First-principles data

- Mo(110), with half a layer of O in threefold hollows (2×1), surface Mo atom (bonded to O and 10 Mo, and to C and O of the adsorbate; 1.1 Å below the adsorbate-free surface's top heavy atom; one of 2 alike) beside reacted Mo(CO)6 (split into C5MoO5 (on Mo and O) and CO (on Mo)), coverage 0.89 per nm²: r²SCAN on r²SCAN+rVV10 geometries (remark: other products may be lower) Mo Bader charge (ground state) 0.48 e, Mo Bader charge (core-hole state, incl. hole charge) 0.03 e, range (max − min) of Mo 3d5/2 shifts over like atoms in the initial-state approximation 0.15 eV